{"formula": "bare α-Al2O3(0001)", "case": "C atom (in C4H12NSi; bonded to 3 H and N; one of 2 alike) of reacted SiMe2(NMe2)2 (split into C4H12NSi (on Al and O) and C2H6N (on Al)), coverage 0.73 per nm²", "xc": "PBEsol ΔSCF on r2SCAN+rVV10 geometries", "remark": "not checked against measurements; other products may be lower", "core-level C 1s binding-energy shift (relative to C bonded to 3 H and N in gaseous SiMe2(NMe2)2) [eV]": -0.14}
{"formula": "ordered Hf0.5Zr0.5O2", "sg": "Pc, no. 7", "case": "point defect N_i, net spin 1 μB at charge +2 and 0 μB at charge +1, in a metastable form at charge +1", "xc": "DD-r2SCAN", "remark": "the host also self-traps holes; from an extrapolated curve; such barriers missed their lab check, and real ones can be far lower", "classical capture barrier from the configuration-coordinate curves (hole capture at charge +1) [eV]": 0.03}
{"formula": "tetragonal rutile stannic oxide", "case": "In_Sn–In_Sn complex, charge 0, spin 1, about Cs symmetry, nucleus: O with 2 Sn at 2.16 to 2.18 Å and 1 In at 2.30 Å, 3.33 Å from the atom with the most spin", "xc": "HSE06", "isotropic ¹⁷O hyperfine coupling a [MHz]": -25.4, "axial ¹⁷O hyperfine coupling b (A∥ = a + 2b) [MHz]": -65.6, "quadrupole coupling eQVzz/h of ¹⁷O [MHz]": -13.6, "field-gradient asymmetry η": 0.26, "net spin on the atom (in its Voronoi cell) [electrons]": 0.897, "net s spin on the atom (in its PAW sphere) [electrons]": 0.013}
{"formula": "layered hexagonal (held flat) AlN with Ca on 16.7% of the cation sites and Sn on 16.7% of the cation sites", "case": "stress-free, one quasi-random Al32Ca8Sn8N48 cell", "xc": "r2SCAN+rVV10", "volume per cation site [Å³]": 23.01, "c/a ratio": 1.276}
{"formula": "tetragonal STO", "sg": "I4/mcm, no. 140", "case": "Mg_Ti–Va_O complex, charge 0, on the O site with 2 Ti at 1.96 Å and 4 Sr at 2.76 Å, atom: Mg with 5 O at 1.93 to 2.00 Å, part of the defect", "xc": "PBEsol ΔSCF on r2SCAN geometries", "remark": "such values missed their lab check, which had only other elements; the frozen core may make Mg's shifts 10 to 20% too large", "core-level Mg 2p binding-energy shift (relative to Mg on Ti's site at charge -2) [eV]": 0.34}
{"formula": "bilayer of H-MoSTe (S-Mo-Te from the bottom) with its upper layer shifted 5/6 of the cell's long diagonal from AbA AbA stacking", "case": "sites lettered from the bottom, anions in capitals, AbA BcB is at 1/3", "xc": "r2SCAN+rVV10", "remark": "not checked against measurements; rough, as the gap is nearly or fully closed", "energy relative to AbA BcB stacking [meV per unit cell]": 55.05, "interlayer spacing between the facing atomic planes [Å]": 3.673, "electrostatic potential step (vacuum above minus below) [mV]": 2609.1}
{"formula": "manganese impurity at the CSL Σ3 (111)[1-10] symmetric tilt boundary in face-centred cubic iridium", "case": "one solute atom per 0.77 nm²", "xc": "RPBE", "remark": "only its sign in r2SCAN was checked against measurements", "Rice-Wang change in the work of separation per solute atom (negative if embrittling) (solute at its most stable site on either fracture surface) [eV]": -0.15}
{"formula": "4H-SiC(0001) with each top-layer Si atom saturated by one H", "case": "recoil ejection of SiH from the surface, kick 50° from the outward normal at a random open azimuth to the group SiH as a whole, which has 3 Si-C bonds to the surface and whose Si lies 1.49 Å below the highest atom, 0.98 nm² cell at 0 K", "xc": "r²SCAN", "remark": "on a coarse k-mesh that may miss the band edges", "calculated band gap of the slab (before the kick) [eV]": 3.14}
{"formula": "wurtzite aluminum nitride", "sg": "P63mc, no. 186", "case": "Ti_Al–H_i complex, net spin 1 μB at charge +1 and 0 μB at charge 0, in a metastable form at charge +1", "xc": "DD-r2SCAN", "remark": "one charge is never the lowest (negative U)", "transition level above valence band (+1/0) [eV]": 1.73, "transition level below conduction band (+1/0) [eV]": 4.92}
{"formula": "α-cristobalite SiO2(101) with a single-silanol surface concentration of 4.9 × 10¹⁴ cm⁻²", "case": "reaction O-Sn(NMe2)3* + H2 → O-SnH(NMe2)2* + HNMe2 (co-reactant's ligand exchange; following O-H* + Sn(NMe2)4 → O-Sn(NMe2)3* + HNMe2; the grafted Sn is bonded to one O of the surface), 1.63 nm² cell", "xc": "r2SCAN+rVV10", "remark": "not checked against measurements", "adsorption energy before reaction (negative if bound) [eV]": -0.10, "reaction energy (from the separated reactants to the separated products) [eV]": -0.01, "reaction energy (from the separated reactants to the adsorbed products, before desorption) [eV]": -0.67, "desorption energy of the gaseous product [eV]": 0.66}
{"formula": "amorphous In-Ga oxide (In:Ga = 1:5)", "case": "O atom (bonded to 3 Ga; 2.92 Å from the defect) at an O vacancy holding one H (charge +1; as H on metal; the missing O was bonded to 1 In and 2 Ga; nearest metals Ga at 1.7 Å, In at 2.2 Å, Ga at 2.8 Å, Ga at 3.0 Å and Ga at 3.3 Å)", "xc": "r²SCAN", "remark": "such values missed their lab check; a learned potential made the glass; includes a lasting rearrangement of the glass", "quadrupole coupling C_Q of ¹⁷O [MHz]": 4.89, "field-gradient asymmetry η": 0.81}
{"formula": "amorphous In-Ga-O with In:Ga = 2:1", "case": "Ga atom (bonded to 5 O; 3.65 Å from the defect) at interstitial H (charge +1; as a hydroxyl; nearest metals In at 2.6 Å, In at 2.8 Å, In at 2.8 Å, Ga at 3.3 Å and In at 3.6 Å)", "xc": "LAK on r2SCAN geometries", "remark": "such values missed their lab check; a learned potential made the glass", "quadrupole coupling C_Q of ⁷¹Ga [MHz]": -17.0}
{"formula": "bare monoclinic ZrO2(-111)", "case": "surface Zr atom (bonded to 6 O, and to S of the adsorbate; 1.3 Å below the adsorbate-free surface's top heavy atom) beside reacted MeSH (split into CH3S (on Zr) and H (on O)), coverage 0.75 per nm²", "xc": "PBEsol ΔSCF on r2SCAN+rVV10 geometries", "remark": "its lab check passed, but had no case like this; its calibration, in a metal, may not carry over; other products may be lower; less sure for a transition metal in a compound", "core-level Zr 3d5/2 binding energy (from the vacuum level of the adsorbate-free surface, calibrated to one measured line) [eV]": 186.24}
{"formula": "pre-reactive complex for the protonolysis reaction Sn(CH3O)3(CH3) + CH3OH → Sn(CH3O)4 + CH4 in the gas phase", "case": "singlet", "xc": "ωB97X-D3(BJ)", "entropy at 298 K and 1 bar relative to the separated reactants [J/(mol K)]": -154.2, "total Hirshfeld charge on the first reactant's atoms [e]": -0.12}
{"formula": "protonolysis reaction SiBr4(g) + CH3SH(g) → SiBr3SCH3(g) + HBr(g)", "xc": "ωB97M-V//ωB97X-D3(BJ)", "remark": "this method missed its lab check on activation energies; part of the path wasn't followed, so the barrier may be higher", "activation enthalpy at 298 K (from separated reactants, singlet path) [kJ/mol]": 112.6}
{"formula": "amorphous InGaZnO_x (In/Ga/Zn molar ratio 4/1/1)", "case": "In atom (bonded to 7 O; to 6 O without the defect; 3.94 Å from the defect) at interstitial H (charge -1; as H on metal; nearest metals Zn at 1.7 Å, In at 1.9 Å, In at 3.1 Å, Zn at 3.2 Å and In at 3.2 Å)", "xc": "HSE06 on r2SCAN geometries", "remark": "such values missed their lab check, which had only other elements; a learned potential made the glass; usually not the lowest form at this charge", "quadrupole coupling C_Q of ¹¹⁵In [MHz]": 90}